DFT results

| Formula | Symmetry | Method | Remark | Result |
|---|---|---|---|---|
| monoclinic CrB2O4 | #15 | r²SCAN+U | elastically unstable | elastic constant (C44) 105 GPa; elastic constant (C55) 111 GPa; elastic constant (C66) -68.0 GPa; elastic constant (C15) -62.0 GPa; elastic constant (C25) 1.6 GPa; elastic constant (C35) -52.1 GPa |
| monoclinic Hf2CoP | #11 | DFT-r2SCAN | - | elastic constant (C44) 118 GPa; elastic constant (C55) 93.4 GPa; elastic constant (C66) 119 GPa; elastic constant (C15) -6.3 GPa; elastic constant (C25) -0.6 GPa; elastic constant (C35) -15.9 GPa |
| TiS2 | R-3m | r²SCAN+rVV10 | - | elastic constant (C11) 149 GPa; elastic constant (C12) 31.3 GPa; elastic constant (C13) 9.7 GPa; elastic constant (C33) 39.1 GPa; elastic constant (C44) 3.8 GPa; elastic constant (C14) -0.9 GPa |
| monoclinic HfTi2Ni2Pd2As4 | #6 | DFT-r2SCAN | - | elastic constant (C46) -1.3 GPa |